{"formula": "C9H7FN2O", "sg": "P212121", "xc": "r2SCAN+rVV10 shifted to the HSE06 gap", "refractive index at 589 nm (along a)": 1.61, "refractive index at 589 nm (along b)": 2.12, "refractive index at 589 nm (along c)": 1.89}
{"formula": "Li2Mn3F8", "sg": "P-1", "xc": "r2SCAN+U shifted to the HSE06 gap", "refractive index at 589 nm (at 53° from c)": 1.48, "refractive index at 589 nm (at 39° from c)": 1.48, "refractive index at 589 nm (at 23° from a)": 1.49}
{"formula": "SrCuAlSe3", "sg": "P21/m", "xc": "r2SCAN shifted to the HSE06 gap", "refractive index at 589 nm (along b)": 2.67, "refractive index at 589 nm (at 35° from c)": 2.70, "refractive index at 589 nm (at 50° from a)": 2.94}
{"formula": "CdZnNi2F8", "sg": "Cmmm", "xc": "r2SCAN+U shifted to the HSE06 gap", "refractive index at 589 nm (along a)": 1.54, "refractive index at 589 nm (along b)": 1.54, "refractive index at 589 nm (along c)": 1.57}
{"formula": "LiCoRhF6", "sg": "P42nm", "xc": "r2SCAN+U shifted to the HSE06 gap", "refractive index at 589 nm (across c)": 1.67, "refractive index at 589 nm (along c)": 1.72}
{"formula": "FrBiCl14", "sg": "P1", "xc": "r2SCAN+rVV10 shifted to the HSE06 gap", "refractive index at 589 nm (at 43° from c)": 1.70, "refractive index at 589 nm (at 32° from a)": 2.04, "refractive index at 589 nm (at 23° from b)": 2.14}
{"formula": "C14H10CdN12S2", "sg": "C2/c", "xc": "r2SCAN+rVV10 shifted to the HSE06 gap", "refractive index at 589 nm (along b)": 1.63, "refractive index at 589 nm (along a)": 1.91, "refractive index at 589 nm (perpendicular to the ab plane)": 2.04}
{"formula": "Al3BN4", "sg": "Cm", "xc": "r2SCAN shifted to the HSE06 gap", "refractive index at 589 nm (at 28° from c)": 2.07, "refractive index at 589 nm (along b)": 2.09, "refractive index at 589 nm (at 56° from a)": 2.10}
{"formula": "Tl2CeUS4", "sg": "P2/m", "xc": "r2SCAN+rVV10 shifted to the HSE06 gap", "refractive index at 589 nm (along a)": 2.36, "refractive index at 589 nm (along b)": 2.85, "refractive index at 589 nm (perpendicular to the ab plane)": 2.89}
{"formula": "K2Zn4Mn2Si4O15", "sg": "Imm2", "xc": "r2SCAN+U shifted to the HSE06 gap", "refractive index at 589 nm (along a)": 1.67, "refractive index at 589 nm (along b)": 1.66, "refractive index at 589 nm (along c)": 1.67}
{"formula": "Rb2Ba2NpO6", "sg": "C2/m", "xc": "r2SCAN shifted to the HSE06 gap", "refractive index at 589 nm (perpendicular to the ab plane)": 1.74, "refractive index at 589 nm (along a)": 1.81, "refractive index at 589 nm (along b)": 1.84}
{"formula": "CdBeTe2", "sg": "Pna21", "xc": "r2SCAN shifted to the HSE06 gap + spin-orbit coupling", "refractive index at 589 nm (along a)": 2.84, "refractive index at 589 nm (along b)": 2.92, "refractive index at 589 nm (along c)": 2.92}